HSE predicts that Bi substituting for P in Ca5SbP2 (Fmmm) (1 in 8) has a substitution energy E<sub>sub</sub> of 1.35 eV.

r2SCAN+D3(BJ) predicts that Ge substituting for P in Y2VPO8 (I-4m2) (1 in 4) has a substitution energy E<sub>sub</sub> of 5.59 eV.

HSE predicts that S<sub>N</sub> (next to 3 Ca, 2 Hf and 1 Zr) in Ca<sub>3</sub>HfZr<sub>2</sub>N<sub>6</sub> (C2/m) (site fraction 1/18) (remark: doubtful: it includes the strain energy of another functional's geometry) has a substitution energy E<sub>sub</sub> of 0.41 eV.

r2SCAN+rVV10 predicts that Hg<sub>Al</sub> in ScInAl<sub>2</sub>N<sub>4</sub> (C2/m) (site fraction 1/8) (remark: doubtful: it includes the strain energy of another functional's geometry) has a substitution energy E<sub>sub</sub> of 7.41 eV.

HSE06+D3(BJ) gives As<sub>Sb</sub> (site 1 of 3) in SbTe (P-3m1) (site fraction 1/24) (remark: doubtful: it includes the strain energy of another functional's geometry) a substitution energy E<sub>sub</sub> of 0.43 eV.

r²SCAN gives Mo<sub>Mn</sub> in MnAu<sub>7</sub> (C2/m) (site fraction 1/4) a substitution energy E<sub>sub</sub> of 2.23 eV.

PET-OMat-S (machine-learned potential) predicts that Hg<sub>In</sub> (10-fold site) in BaRh<sub>2</sub>In<sub>9</sub> (P6/mmm) (site fraction 1/18) has a substitution energy E<sub>sub</sub> of 0.06 eV.

MACE-MPA-0 (machine-learned potential) gives P substituting for S (site 1 of 8) in BeCdZn2S4 (Cm) (1 in 16) a substitution energy E<sub>sub</sub> of 1.45 eV.

HSE gives Sn substituting for Al (site 2 of 2) in Ga2Al2BAs5 (R3m) (1 in 8) (remark: doubtful: it includes the strain energy of another functional's geometry) a substitution energy E<sub>sub</sub> of 2.29 eV.

HSE gives Ag<sub>Ni</sub> in Ni<sub>2</sub>SiO<sub>4</sub> (Fd-3m) (site fraction 1/8) a substitution energy E<sub>sub</sub> of 4.73 eV.

r²SCAN gives Ru<sub>Zr</sub> in monoclinic ZrO<sub>2</sub> (P2<sub>1</sub>/c) (site fraction 1/8) a substitution energy E<sub>sub</sub> of 9.00 eV.

DFT-LDA predicts that Se<sub>As</sub> in BaGe<sub>2</sub>As<sub>2</sub> (P4<sub>2</sub>mc) (site fraction 1/16) (remark: doubtful: it includes the strain energy of another functional's geometry) has a substitution energy E<sub>sub</sub> of -0.47 eV.

TPSS gives Au substituting for Hg in Ag2HgSnSSe3 (Cm) (1 in 4) (remark: doubtful: it includes the strain energy of another functional's geometry) a substitution energy E<sub>sub</sub> of 1.09 eV.

OFR2 gives Si<sub>Al</sub> in GaAl<sub>2</sub>BP<sub>4</sub> (Amm2) (site fraction 1/8) (remark: doubtful: it includes the strain energy of another functional's geometry) a substitution energy E<sub>sub</sub> of 1.42 eV.

SOGGA11 gives Sb<sub>Bi</sub> in trirutile-type MgBi<sub>2</sub>O<sub>6</sub> (site fraction 1/8) a substitution energy E<sub>sub</sub> of -1.89 eV.

rVV10 gives O<sub>S</sub> (next to 1 Nb and 2 Ta) in TaNb<sub>2</sub>WS<sub>8</sub> (Pmm2) (site fraction 1/16) a substitution energy E<sub>sub</sub> of -1.88 eV.